Compound & Symmetry & Theory & Result \\
\hline
CsZnPS4 & P21/m & r²SCAN+rVV10 & occupied S 3p band centre relative to the VBM -2.49 eV \\
Y$_3$Ni$_2$Ga$_4$ & #12 & r2SCAN & 4p-projected electron count per Ga site in the occupied bands 2.4; occupied Ga 4p band centre relative to E$_F$ -2.43 eV \\